Calculations on RbAl2TaO6 (R-3) with r2SCAN yield a formation energy per atom of -2.97 eV atom⁻¹.

Calculations on CsPPbS₄ (Pnma) with PBEsol, harmonic yield a lowest zone-centre optic phonon wavenumber calculated with PBEsol (negative when imaginary) of -43 1/cm, a PBEsol wavenumber of the highest mode at q = 0 with no LO-TO correction of 557 1/cm, a lowest phonon frequency at cell-doubling q-points (PBEsol, negative if imaginary) of -43 1/cm, a GGA-PBEsol frequency of the leading phonon instability (negative, 0 if absent) of -43 1/cm and a PBEsol highest phonon frequency ω_max of 572 1/cm.

Calculations on S₂SeTl₂ (Imm2) with r2SCAN yield a formation energy per atom of -0.24 eV atom⁻¹.

With r2SCAN+rVV10, we obtain for AgMgNaTe₂ (Pmc2₁) a formation energy per atom of -0.74 eV atom⁻¹.

Calculations on Lu₂S (R3̄m) with r2SCAN yield a ρ_calc of 9.10 g/cm³, an atomisation energy per atom of 5.21 eV atom⁻¹ and a DOS(E_F) of 0.735 per eV per atom.

With r2SCAN, we obtain for Ga₂InLuO₆ (Pna2₁) a largest principal effective mass of holes of 43.39 m_0, an energy separation between the highest and second-highest valence bands at the VBM k-point of 0.00 eV, a closest approach in energy of the next band to the lowest conduction band in the vicinity of the CBM of 1.76 eV, a smallest separation ΔE_min to the next band for near-edge hole states of 0.00 eV, a splitting between the spin-up and spin-down conduction band minima of 0.00 eV and an absolute VBM offset between spin channels of 0.00 eV.

Calculations on Nb5Se4 (I4/m) with r2SCAN+rVV10 yield a volume of 18.7 A^3/atom.

With r2SCAN, we obtain for PrPd2Si2 (I4/mmm) a ρ_calc of 7.61 g/cm³, an energy relative to competing phases of -65 meV atom⁻¹ and a DOS(E_F) of 0.43 per eV per atom.

With r2SCAN, we obtain for Ti2NbIn (Fm-3m) a largest atomic magnetic moment of 0.62 μ_B and a Fermi-level spin polarization magnitude of 0.0 %.

With r2SCAN+U, we obtain for Li3VF6 (Pna21) a ρ_calc of 3.07 g/cm³ and an energy relative to competing phases of -1 meV atom⁻¹.

Calculations on Heusler InPd₂Sc (Fm3̄m) with r2SCAN yield a photon-energy span of the hyperbolic band of 0.00 eV, a C* (CIE L*C*h) of 12, a lightness L* of 65, an a* of 12, a b* color value (+ yellow, − blue) of 0.00 and a smallest principal value of ħω_p of 5.90 eV.

With r2SCAN, of the electrons alone, at long wavelengths, we obtain for Bi₂GeTe₄ (R3̄m) a Δn of 1.255 and a refractive index n of 5.064.

Calculations on CaIrSi₂ (Cmcm) with r2SCAN yield a ρ_calc of 6.55 g/cm³, an atomisation energy per atom of 5.44 eV atom⁻¹ and a DOS(E_F) of 0.389 per eV per atom.

With r2SCAN, we obtain for InS (indium monosulfide) (Pnma) a ρ_calc of 4.54 g/cm³, an energy relative to competing phases of 5 meV atom⁻¹ and an atomisation energy per atom of 3.38 eV atom⁻¹. Experiment gives InS (orthorhombic, Pnnm) a density of 5.2 g/cm³ (298 K).

With r2SCAN+rVV10, we obtain for K4HgP2 (R-3m) a theoretical Kane energy E_P of the lowest direct interband transition of 0.00 eV.

With r2SCAN+rVV10, we obtain for BClHf (P3̄m1) a ρ_calc of 8.25 g/cm³, an energy relative to competing phases of 64 meV atom⁻¹, an atomisation energy per atom of 6.26 eV atom⁻¹ and a DOS(E_F) of 0.20 per eV per atom.